DFT results

Crystal; Theory; Re-F distance (reacting bond in the first reactant) [Å]; Re-F Mayer bond order (reacting bond in the first reactant); Hirshfeld charge on the Re in the first reactant [e]; Al-Cl distance (reacting bond in the second reactant) [Å]; Al-Cl Mayer bond order (reacting bond in the second reactant); Hirshfeld charge on the Al in the second reactant [e]
gas-phase ligand exchange between ReF6 and Al(CH3)2Cl to form ReClF5 and Al(CH3)2F; ωB97X-D3(BJ); 1.82; 1.07; 0.92; 2.11; 1.14; 0.58